Compound  Symmetry  Case  Theory  Remark  Heat of formation [eV per atom]  observed
orthorhombic MgAg2TeSe4  #74  -  SevenNet-0 (machine-learned potential)  -  -0.3  -
HgS  P63/mmc  -  vdW-DF-cx  -  -0.3  HgS (phase not stated): formation enthalpy -58.2 kJ/mol (298 K)
tetragonal Ti2PtNiCu2Al2  #115  -  BEEF-vdW  -  -0.6  -
monoclinic Ag2Zn2F7  #12  -  DFT-HSE06  doubtful: it includes the strain energy of another functional's geometry  -1.8  -
CaSbAsO6  P312  -  DFT-PBEsol  -  -1.9  -
tetragonal Ti4MoRu3  #123  -  PET-OMat-S (machine-learned potential)  -  -0.6  -
tetragonal Mg2SiTe4  #121  -  DFT-PBEsol  -  -0.4  -
AuSn  P21/m  -  SevenNet-l3i5 (machine-learned potential)  doubtful: it relaxed to a cell whose proportions differ from the given one's by over 8%  -0.2  AuSn (hexagonal, P63/mmc): formation enthalpy -30.5 kJ/mol (298 K)
trigonal Ge6SSe4Te  #156  -  PET-OMat-S (machine-learned potential)  -  -0.2  -
hexagonal TiPdNiAl  #187  -  optB88-vdW  doubtful: it includes the strain energy of another functional's geometry  -0.6  -
orthorhombic AlB4As3P2  #42  -  MACE-MPA-0 (machine-learned potential)  doubtful: it includes the strain energy of another functional's geometry  0.3  -
rhombohedral Ag2Cu3  #166  -  OFR2  -  0.1  -
trigonal WHfSSe2Te  #156  -  r2SCAN+rVV10  -  -0.9  -
trigonal Sb2AuTe4  #156  -  PET-OMat-S (machine-learned potential)  doubtful: it includes the strain energy of another functional's geometry  0.1  -
tetragonal LaMnSiN  #129  spin-polarized, FM  DFT-HSE06  doubtful: it includes the strain energy of another functional's geometry  -0.7  -
tetragonal ordered LaIr2Ge0.5Sn1.5  #115  -  DFT-PBEsol  -  -0.6  -